crystal; symmetry; functional; result
La5YIn4; P4/mmm; DFT (r2SCAN); "plasma frequency 2.48 eV; vF,rms 3.18 ×10⁵ m/s; ρ0 × λ 30.4 ×10⁻¹⁶ Ω m²; plasma frequency along the direction where it is lowest 1.22 eV; maximum plasma frequency 2.91 eV; ρλ product along the best axis 22.2 ×10⁻¹⁶ Ω m²"
Au2ZrTe3; P21/m; r²SCAN+rVV10; "distance between the nearest gold and tellurium atoms 2.72 Å; distance between the nearest zirconium and tellurium atoms 2.78 Å"
RbAuBr2; R-3m; r²SCAN+rVV10; "Br quadrupolar coupling magnitude 262 MHz; max. NQR freq. (Br) 131 MHz"
Al(SO4)(OH)·3H2O; P-1; r²SCAN+rVV10; "mean Al Bader volume 3.1 Å3; mean H Bader volume 1.5 Å3; mean S Bader volume 3.5 Å3; mean O Bader volume 15.5 Å3"
Tm(OH)2Br; P21/m; r²SCAN+rVV10; "distance between the nearest oxygen and hydrogen atoms 0.97 Å; distance between the nearest thulium and oxygen atoms 2.27 Å; distance between the nearest hydrogen and bromine atoms 2.60 Å"
Ba8Rh3F; R-3m; r²SCAN+rVV10; "average Bader charge of Ba 0.79 e; average Bader charge of Rh -1.75 e; average Bader charge of F -0.91 e"
NaBO2; R-3c; DFT (r2SCAN); "B quadrupolar coupling magnitude 2.39 MHz; max. NQR freq. (B) 1.31 MHz"
Mn2Au8Al; C2/m; DFT (r2SCAN); "Mn-site Vzz 0.73 ×10²¹ V/m²; η of the EFG at Mn 0.66; Mn quadrupolar coupling magnitude 5.85 MHz; max. NQR freq. (Mn) 1.64 MHz; Al-site Vzz -0.70 ×10²¹ V/m²; η of the EFG at Al 0.90"
SnTa2O6; C2/c; DFT (r2SCAN); "me* (DOS) 8.1 m₀; conduction-band effective DOS at 300 K 5.8e+20 per cm³; splitting between the lowest and second-lowest conduction bands 0.11 eV; mh* 1.2 m₀; density-of-states mass md* for holes 2.2 m₀; effective density of states in the valence band at 300 K 8e+19 per cm³"
Ca2IrCu; Amm2; DFT (r2SCAN); "real part of the dielectric constant at a wavelength of 633 nm -2.4; ε2 at 633 nm 17"
Ru2ZnB2; Cmmm; DFT (r2SCAN); ΔHf -0.22 eV/atom
ScNi7; P-6m2; DFT (r2SCAN); "mean Sc Bader volume 9.1 Å3; mean Ni Bader volume 11.8 Å3"
Y2Pt4InGa3; P-4m2; DFT (r2SCAN); "mean Y Bader volume 15.6 Å3; mean Pt Bader volume 24.3 Å3; mean In Bader volume 17.9 Å3; mean Ga Bader volume 14.4 Å3"
TlMnGe2Br8; P-1; r²SCAN+U+rVV10; site-projected magnetic moment of Mn 3.99 Bohr magnetons
InNbF6; R-3; DFT (r2SCAN); calculated density 3.53 g cm⁻³
Zr3TiAu4; P4mm; DFT (r2SCAN); "ratio of absorption cross-section to particle volume for a small sphere suspended in water at wavelengths of 400 to 700 nm 13 μm²/μm³; ratio of absorption cross-section to particle volume for a small sphere suspended in water at wavelengths of 700 to 1350 nm 4.5 μm²/μm³"